crystal  system  theory  result
second intermediate in the aqueous cleavage of the Si-O bond of Si(OSiH3)(OH)2-OSiH3 (a cluster model of SiO2) by HF with HCl  3 further explicit waters, etchant at 1 mol/L, its parts already together, associative path; at this point: adduct  ωB97M-V/SMD//B3LYP-D4  Si–O(leaving group) Wiberg bond index 0.42; charge of the central Si in Knizia's intrinsic atomic orbital scheme 1.94 e; intrinsic atomic orbital (IAO) charge of the departing oxygen -0.86 e; bond order (Wiberg) of the new Si–F linkage 0.53
third transition state in the aqueous cleavage of the Si-O bond of Si(OSiH3)(OH)2-OSiH3 (a cluster model of SiO2) by HF2⁻ with NH4⁺  3 further explicit waters, etchant at 1 mol/L, its parts already together, associative path; at this point: Si-O breaks  ωB97M-V/SMD//B3LYP-D4  Si–O(leaving group) Wiberg bond index 0.21; charge of the central Si in Knizia's intrinsic atomic orbital scheme 1.94 e; intrinsic atomic orbital (IAO) charge of the departing oxygen -0.87 e
second intermediate in Si–O bond cleavage of Si(OH)2F-OSiH3 (SiO2 cluster model) by NH3 in water  3 further explicit waters, etchant at 1 mol/L, associative path; at this point: adduct  ωB97M-V/SMD//B3LYP-D4  Si–O(leaving group) Wiberg bond index 0.59; charge of the central Si in Knizia's intrinsic atomic orbital scheme 1.85 e; intrinsic atomic orbital (IAO) charge of the departing oxygen -1.04 e; bond order (Wiberg) of the new Si–N linkage 0.45
the third transition state in the aqueous cleavage of the Si-O bond of SiF3-OSi(OH)3 (a cluster model of SiO2) by OH⁻ with N(CH3)4⁺  3 further explicit waters, etchant at 1 mol/L, its parts already together, associative path; at this point: 3 H transfers  ωB97M-V/SMD//B3LYP-D4  Si–O(leaving group) Wiberg bond index 0.46; charge of the central Si in Knizia's intrinsic atomic orbital scheme 1.92 e; intrinsic atomic orbital (IAO) charge of the departing oxygen -0.99 e